First-principles data

Ir2CoGa4 (R-3m) was studied in DFT-PBEsol, where its density of states within about 0.4 eV of the Fermi level equals 0.569 states/eV per atom.
Within hybrid DFT (HSE06), diamond cubic elemental tin is found to have a density of states within about 0.4 eV of the Fermi level of 0.035 states/eV per atom.
Within DFT (r2SCAN), a neutral Zr-on-Cu antisite defect (ZrCu) in ordered Hf0.5Zr0.5CuSn2 (P4mm) (32 atoms/cell) is found to have a density of states within about 0.4 eV of the Fermi level of 0.395 states/eV per atom.
A neutral Ag vacancy (next to 3 Ag and 9 Au) in PdAu7Ag4 (P-1) (24-atom cell) was studied in DFT (LDA), where its density of states within about 0.4 eV of the Fermi level equals 0.295 states/eV per atom.
Within HSEsol, a neutral Sc-on-Sn antisite defect (ScSn) (site 1 of 3) in ScRu3Sn2 (P-3m1) (36 atoms/cell) is found to have a density of states within about 0.4 eV of the Fermi level of 0.316 states/eV per atom.
Within r2SCAN+D3(BJ), Mg2Ag3Cd3 (P-6m2) (remark: doubtful) is found to have a density of states within about 0.4 eV of the Fermi level of 0.272 states/eV per atom.
A neutral missing W atom (VW) (next to 4 Pd, 6 Pt and 2 W) in W2Pt3Pd (Pmm2) (36 atoms/cell) was studied in r2SCAN+D3(BJ), where its density of states within about 0.4 eV of the Fermi level equals 0.543 states/eV per atom.
Within HSEsol+SOC, W2TiMoSe8 (Pmm2) (remark: doubtful: the average over energy may be far from the value at the Fermi level itself, and can even change the other way) is found to have a density of states within about 0.4 eV of the Fermi level of 0.205 states/eV per atom.
Li2IrSi3 (P6_3/mmc) was studied in vdW-DF2, where its density of states within about 0.4 eV of the Fermi level equals 0.295 states/eV per atom.
Hf3Ta4NbC8 (Cm) was studied in DFT-PBEsol, where its density of states within about 0.4 eV of the Fermi level equals 0.281 states/eV per atom.
Within DFT-PBEsol, a neutral H interstitial in Co3Ni (P63/mmc) (24-atom cell) is found to have a density of states within about 0.4 eV of the Fermi level of 0.804 states/eV per atom, a spin polarisation near the Fermi level of -53.97 %, a net spin moment of the cell of 33.15 μB and a largest spin moment on one atom of 1.705 μB.
Within DFT-PBEsol, MnCo2 (Fd-3m) is found to have a density of states within about 0.4 eV of the Fermi level of 1.100 states/eV per atom, a spin polarisation near the Fermi level of -38.50 % and a largest spin moment on one atom of 3.386 μB.
Within DFT (LDA), a neutral missing Nb atom (VNb) (13-fold site) in Nb2Te (P4/nmm) (24 atoms/cell) is found to have a density of states within about 0.4 eV of the Fermi level of 0.660 states/eV per atom.
Sc7Hf2 (P-31m) was studied in r2SCAN+SOC, where its density of states within about 0.4 eV of the Fermi level equals 1.488 states/eV per atom.
Within rSCAN, W2Al5 (P4/mbm) is found to have a density of states within about 0.4 eV of the Fermi level of 0.409 states/eV per atom.
Within r2SCAN+SOC, a neutral missing Sc atom (VSc) in Sc3Ru2In3 (P31m) (24 atoms/cell) is found to have a density of states within about 0.4 eV of the Fermi level of 0.687 states/eV per atom.
Within r2SCAN+SOC, a neutral missing In atom (VIn) (2-fold site) in Rh2ZnIn5 (P4_2/m) (32 atoms/cell) is found to have a density of states within about 0.4 eV of the Fermi level of 0.340 states/eV per atom.
Lu4Ru7Ge6 (Im-3m) was studied in HISS, where its density of states within about 0.4 eV of the Fermi level equals 0.478 states/eV per atom.
Within hybrid DFT (HSE06), a neutral Ge self-interstitial (Ge_{i}) in Sc3Ge4 (Cmcm) (42 atoms/cell) is found to have a density of states within about 0.4 eV of the Fermi level of 0.283 states/eV per atom.
Au7Ag3 (P-1) was studied in hybrid DFT (HSE06), where its density of states within about 0.4 eV of the Fermi level equals 0.217 states/eV per atom.
Within hybrid DFT (HSE06), a neutral Ge interstitial in Sr2Au4ZnGe3 (P-4m2) (30-atom cell) is found to have a density of states within about 0.4 eV of the Fermi level of 0.303 states/eV per atom.
Within revTPSS, Sr2CuO3 (Immm) is found to have a density of states within about 0.4 eV of the Fermi level of 0.137 states/eV per atom.
Within DFT (r2SCAN), a neutral C interstitial in TaWMo2N4 (C2) (24-atom cell) is found to have a density of states within about 0.4 eV of the Fermi level of 0.388 states/eV per atom.
Rh2Pd13 (P-1) was studied in DFT (r2SCAN) (remark: doubtful: the run may have ended in a false, metastable or unconverged electronic or spin state), where its density of states within about 0.4 eV of the Fermi level equals 1.623 states/eV per atom.
Within BEEF-vdW, a H dopant on an O site (HO) (4-fold site) in perovskite lanthanum titanium trioxide (Pnma) (substituted fraction x = 1/24) is found to have a density of states within about 0.4 eV of the Fermi level of 0.551 states/eV per atom.
An Au dopant on a Ni site (AuNi) in HfPdNiAl (P6_3mc) (substituted fraction x = 1/8) was studied in DFT-PBEsol, where its density of states within about 0.4 eV of the Fermi level equals 0.522 states/eV per atom.
Neutral H in an interstitial position (H_{i}) in PdAu (C2/m) (36 atoms/cell) was studied in hybrid DFT (HSE06) (remark: doubtful: the average over energy may be far from the value at the Fermi level itself, and can even change the other way), where its density of states within about 0.4 eV of the Fermi level equals 0.400 states/eV per atom.
Within DFT-PBEsol, La2Ag3Cu2 (C2/m) is found to have a density of states within about 0.4 eV of the Fermi level of 0.605 states/eV per atom.
Within hybrid DFT (HSE06), Cd substituting for Mg in Mg2TaPd9 (P4/mmm) (1 in 8) is found to have a density of states within about 0.4 eV of the Fermi level of 0.423 states/eV per atom.
Within hybrid DFT (HSE06), a Zn dopant on an Al site (ZnAl) (next to 8 Al and 4 Mg) in MgAl2 (Fddd) (substituted fraction x = 1/16) is found to have a density of states within about 0.4 eV of the Fermi level of 0.363 states/eV per atom.
A neutral Ir self-interstitial (Ir_{i}) in Sr2IrCu3Ga4 (P-4m2) (30 atoms/cell) was studied in DFT (LDA), where its density of states within about 0.4 eV of the Fermi level equals 0.458 states/eV per atom.
A Cr dopant on a Rh site (CrRh) in RhSn2 (I4/mcm) (substituted fraction x = 1/8) was studied in DFT (r2SCAN), where its density of states within about 0.4 eV of the Fermi level equals 0.377 states/eV per atom, its spin polarisation near the Fermi level equals -7.78 % and its largest spin moment on one atom equals 3.264 μB.